formula; symmetry; system; theory; remark; result
cubic Lu3AlC; Pm-3m; at the lattice parameters of Y3AlC; HSE; -; density of states within about 0.2 eV of the Fermi energy 0.095 states/eV per atom
tetragonal YCo2NiB; P4/mmm; -; BLYP; -; ΔEf -0.39 eV per atom
1T-HfSe2; -; +0.75% (0001) biaxial strain; DFT-LDA; -; "ΔE vs. the undeformed cell 0.784 meV/atom; average in-plane stress (σxx + σyy)/2 (tensile > 0) 1.072 GPa"
monoclinic SrCaMgS3; C2/c; -; r²SCAN; -; atomic volume 22.8 A^3/atom
trigonal Ba2CaS3; P-3m1; -; HSE06+BSE; -; BSE refractive index at 589 nm 2.441
monoclinic Y2PdSn3; Cm; at the lattice parameters of Ca2PdSn3; HSE; doubtful: a control may not isolate what it is meant to, or may not be quite as described; density of states within about 0.2 eV of the Fermi energy 0.406 states/eV per atom
trigonal Ti2C; P-31m; -; HSE; -; density of states within about 0.2 eV of the Fermi energy 0.717 states/eV per atom
tetragonal Li2HgGeTe4; I-42m; -; GGA-PBEsol; without LO-TO splitting; top zone-centre optical mode 353 cm⁻¹